- Cu<sub>2</sub>RhMg<sub>3</sub> (space group P4/mmm, #123), (110) surface plane, t<sub>film</sub> = 11.1 Å: PET-OMAD-S (machine-learned potential) surface energy 1.24 J/m2
- HgCd<sub>2</sub>Te<sub>3</sub> (space group Imm2, #44), (010) surface plane, t<sub>film</sub> = 13.8 Å: MS-PBEl (remark: doubtful: it includes the strain energy of another functional's geometry) surface energy 0.17 J/m2
- Ir2Si (space group Pnma), (001) surface, 15.3 Å film: DFT-PBEsol surface energy 2.35 J/m2
- Ga<sub>3</sub>N<sub>2</sub>P (space group Cmc2<sub>1</sub>, #36), (110) surface plane, t<sub>film</sub> = 10.2 Å: DFT-PBEsol surface energy 1.08 J/m2
- Mo<sub>8</sub>TaTi<sub>3</sub> (space group Immm, #71), (001) surface plane, t<sub>film</sub> = 4.8 Å: DFT-HSE06 (remark: doubtful: it includes the strain energy of another functional's geometry) surface energy 3.95 J/m2
- SnZr<sub>4</sub>C<sub>2</sub>Se (space group P-6m2, #187), (11-20) surface plane, t<sub>film</sub> = 5.1 Å: DFT-r2SCAN surface energy 1.97 J/m2
- Al<sub>2</sub>Hf<sub>3</sub> (space group P4<sub>2</sub>/mnm, #136), (100) surface plane, t<sub>film</sub> = 11.2 Å: DFT-r2SCAN surface energy 2.15 J/m2
- Sc6Ga2N (space group Fm-3m), (111) surface, 15.0 Å film: DFT-PBEsol surface energy 1.43 J/m2
- α-lead(IV) oxide (space group Pbcn, #60), (010) surface plane, t<sub>film</sub> = 8.9 Å: GAM (remark: doubtful: it includes the strain energy of another functional's geometry) surface energy 0.77 J/m2
- GaZr<sub>4</sub>Si (space group P4/mcc, #124), (101) surface plane, t<sub>film</sub> = 8.3 Å: DFT-r2SCAN surface energy 1.94 J/m2
- ZnO2 (space group Pa-3), (001) surface, 9.8 Å film: TM (remark: doubtful: it includes the strain energy of another functional's geometry) surface energy 0.89 J/m2
- Sc<sub>2</sub>YN<sub>3</sub> (space group P4/nmm, #129), (100) surface plane, t<sub>film</sub> = 8.2 Å: MS-PBEl (remark: doubtful: it includes the strain energy of another functional's geometry) surface energy 2.46 J/m2
- Ag3Cu (space group R-3m), (11-20) surface, 12.7 Å film: vdW-DF3-opt2 (remark: doubtful: it includes the strain energy of another functional's geometry) surface energy 1.22 J/m2
- Hf5Zr2N2 (space group C2/m), (010) surface, 4.4 Å film: DFT-PBEsol surface energy 1.71 J/m2
- SnInTi<sub>4</sub>C<sub>2</sub> (space group P-6m2, #187), (11-20) surface plane, t<sub>film</sub> = 6.2 Å: PET-MAD-S 1.6 (machine-learned potential) surface energy 2.27 J/m2
- LaCaBa (space group P4/nmm, #129), (100) surface plane, t<sub>film</sub> = 9.8 Å: DFT (LDA) (remark: doubtful: it includes the strain energy of another functional's geometry) surface energy 0.58 J/m2